Computed values

[Ru(C2H8N2)2(H2O)2]²⁺(aq), octahedral, singlet, ligand bound by 4 amine N; ligand, in any protonation state: ethylenediamine
functional: ωB97M-V/SMD//B3LYP-D4 with no outer waters
partial charge on Ru from IAO population analysis: 0.72 e
mean intrinsic atomic orbital charge per ethylenediamine ligand: 0.49 e
mean q_IAO per H₂O ligand: 0.15 e
IAO partial charge of the most positively charged hydrogen atom: 0.431 e